Simulation summary

| formula | space group | theory | remark | result |
|---|---|---|---|---|
| Sr4CoTaO8 | Cmmm | r2SCAN | - | total (electronic + ionic) dielectric constant 15.8 |
| MgGa2 | Imma | PBEsol | - | resistivity of a square wire of width 8 nm at 300 K 23.4 uOhm cm |
| LiDySiO4 | Pnma | r2SCAN | without LO-TO splitting | highest Γ-point phonon frequency 1041 cm⁻¹ |
| Hf2NCl2 | R-3m | rev-vdW-DF2 | - | ρ 8.44 g/cc; energy above the lowest-energy combination of other phases 44 meV/atom; density of states at the Fermi level 0.22 per eV per atom |